Crystal  Space group  Functional  Result
AgBiGeTe₃  P2₁/m  r2SCAN+rVV10  barycentre of the filled part of the Te 5p band referenced to the Fermi energy -2.72 eV
La₈GeTe₄S₃  R-3m  r2SCAN+rVV10  barycentre of the filled part of the Ge 4p band referenced to the Fermi energy -1.63 eV; tellurium 5s occupation number per atom 1.6; barycentre of the filled part of the Te 5s band referenced to the Fermi energy -11.91 eV; tellurium 5p occupation number per atom 4.4; barycentre of the filled part of the Te 5p band referenced to the Fermi energy -3.60 eV; sulfur 3p occupation number per atom 4.5